At the PBEsol level, a thin film exposing the (10$\bar{1}$1) face of titanium(II) oxide (around 7 angstroms thick, outermost oxygen swapped out for nitrogen) shows a mean density of states in a window of roughly ±0.2 eV centred on E$_{F}$ of 0.506 states/eV per atom, a degree of spin polarisation around E$_{F}$ of 1.77 % and a largest local spin magnetic moment μ$_{spin}$ of 0.085 Bohr magnetons.
According to revPBE, a (010) slab of FeB-type YNi (film 4.1 angstroms in thickness) (remark: doubtful) has a mean density of states in a window of roughly ±0.2 eV centred on E$_{F}$ of 0.507 states/eV per atom.